{"formula": "HgPb4S5", "sg": "#119", "xc": "TPSS", "cell volume per atom [A^3/atom]": 35}
{"formula": "ZnCd2HgO4", "sg": "#156", "xc": "MACE-MPA-0 (machine-learned potential)", "cell volume per atom [A^3/atom]": 16}
{"formula": "wurtzite SiGe", "sg": "P63mc", "xc": "r2SCAN", "cell volume per atom [A^3/atom]": 21}
{"formula": "BiAgK2Sb2", "sg": "#115", "xc": "PBEsol", "cell volume per atom [A^3/atom]": 33}
{"formula": "Al2RbKGe2O8", "sg": "#143", "case": "biaxial ε∥ = +1%, (0001) plane", "xc": "PBE", "cell volume per atom [A^3/atom]": 17}
{"formula": "WSiGe2", "sg": "#115", "xc": "PBE", "cell volume per atom [A^3/atom]": 23}
{"formula": "Si5C3", "sg": "#215", "xc": "PBE+D3", "cell volume per atom [A^3/atom]": 13}
{"formula": "Ge7C", "sg": "#156", "xc": "MACE-MPA-0 (machine-learned potential)", "cell volume per atom [A^3/atom]": 21}